ligand-exchange pathway from ScBr$_3$ + Si$_2$H$_6$ to ScHBr$_2$ + SiH$_3$SiH$_2$Br in the gas phase by PBE0-D3(BJ)//ωB97X-D3(BJ) (remark: not checked against measurements) → reaction enthalpy at 298 K 137.6 kJ/mol
TaI$_5$···SiH$_3$N(CH$_3$)$_2$ reactant complex on the gas-phase ligand-exchange pathway to Ta(N(CH$_3$)$_2$)I4 + SiH$_3$I, singlet by r2SCAN-D4//ωB97X-D3(BJ) (remark: not checked against measurements) → enthalpy at 298 K relative to the separated reactants -33.7 kJ/mol
reaction Ru(CH3)Cp(CO)2(g) + 6 (CH3)2NNH2(g) → Ru(s) + 6 CH3NCH2(g) + 6 HCN(g) + 2 CO(g) + 10 H2(g) by rev-vdW-DF2 (remark: this method missed its lab check, putting depositions too far uphill) → electronic reaction energy 12.51 eV, reaction free energy with each gas at 1 bar (200 °C) -2.20 eV, reaction free energy with each gas at 1 bar (300 °C) -4.65 eV, reaction free energy with each gas at 1 bar (400 °C) -7.12 eV
two-atom system of uncharged O and Pt in free space, lowest electronic state found, relative to the separate atoms by scalar-relativistic MP2 (remark: not checked against measurements) → interaction energy (0.2 Å apart) 9725.7 eV, interaction energy (0.25 Å apart) 6004.8 eV, interaction energy (0.3 Å apart) 3889.5 eV, interaction energy (0.35 Å apart) 2596.9 eV, interaction energy (0.4 Å apart) 1799.5 eV, interaction energy (0.45 Å apart) 1286.4 eV
amorphous gallium zinc oxide with an atomic Ga:Zn ratio of 1:2, Ga atom (neighbours O at 1.91, 1.93, 1.93, 1.96 and 1.97 Å; nearest metal Zn at 2.77 Å; 3.17 Å from the defect) at interstitial H (charge +1; as a hydroxyl; nearest metals Zn at 2.5 Å, Zn at 2.5 Å, Zn at 2.7 Å, Zn at 2.9 Å and Zn at 3.2 Å) by r2SCAN ΔSCF (remark: not checked against measurements; a learned potential made the glass; includes a lasting rearrangement of the glass; without the cell's charged background, about 0.2 eV higher per unit of positive charge) → core-level Ga 2p binding-energy shift (relative to its element's mean in the defect-free film) -0.13 eV
OH-terminated amorphous SiO$_2$ (4.1 OH nm⁻²), band of the bend of OH bonded to Si (the highest in wavenumber of 3 such; one mode per cell) at the reacting site after the step O-H* + SiH3(NiPr2) → O-SiH3* + HNiPr2, 1.5 nm² cell by r2SCAN+rVV10 (remark: not checked against measurements; one small patch, and a learned potential made the glass; the product may have lower forms) → infrared intensity (per cell, field normal to the surface) 38 km/mol
cubic BaHg (Pm$\bar{3}$m, No. 221), r2SCAN structure by LAK → ballistic conductance per area (across the (001) plane) 0.490 ×10¹⁵ S/m², ballistic conductance per area (across the (110) plane) 0.526 ×10¹⁵ S/m², ballistic conductance per area (across the (111) plane) 0.551 ×10¹⁵ S/m²
hexagonal tantalum nitride (P$\bar{6}$m2, No. 187), Ti atom occupying a Ta lattice site by r²SCAN (remark: not checked against measurements) → solution energy (against bulk Ti and bulk Ta) -0.75 eV
amorphous 2:1:3 indium-gallium-zinc oxide, In atom (bonded to 5 O; 3.81 Å from the defect) at interstitial H (charge -1; as a hydroxyl; nearest metals Zn at 2.5 Å, Zn at 2.6 Å, In at 2.7 Å, In at 2.9 Å and Zn at 2.9 Å) by r²SCAN (remark: such values missed their lab check, which had only other elements; a learned potential made the glass; it may ionize in a larger cell; metals trap two of the electrons, and in HSE06 such forms are almost never as stable as charge +1) → quadrupole coupling C_Q of ¹¹⁵In 183 MHz, field-gradient asymmetry η 0.62
a-InGaZnO$_4$ obtained at a quenching rate of 270 K ps⁻¹, O atom (bonded to 2 Ga and 2 Zn; to 2 Ga and 1 Zn without the defect; 2.56 Å from the defect) at an O vacancy holding one H (charge +1; as H on metal; the missing O was bonded to 1 In and 2 Ga; nearest metals Ga at 1.8 Å, Ga at 2.0 Å, In at 2.5 Å, In at 3.2 Å and Zn at 3.2 Å) by HSE06 on r2SCAN geometries (remark: such values missed their lab check; a learned potential made the glass; includes a lasting rearrangement of the glass) → quadrupole coupling C_Q of ¹⁷O 4.13 MHz
GeH(GeH$_3$)$_2$–H + HF reaction in water (Ge–H cleavage, germanium cluster model), 1 further explicit water, etchant at 1 mol/L, direct path with no adduct by LC-ωPBE-D3(BJ)/SMD//B3LYP-D4 (remark: this method missed its lab check; the change with temperature is unreliable; ωB97M-V's barriers for Ge and SiGe are far above those from measured etch rates) → log10 of the Eyring rate per bond in s⁻¹ (80 °C, 1 mol/L of etchant) -12.9
2% biaxially compressed free-standing ML 2H-MoS$_2$ containing one Re_Mo defect by HSE (remark: a charge is only barely stable; such values missed their lab check) → transition level above valence band (0/-1) 2.46 eV, transition level below conduction band (0/-1) 0.04 eV, transition level relative to the vacuum level (0/-1) -3.82 eV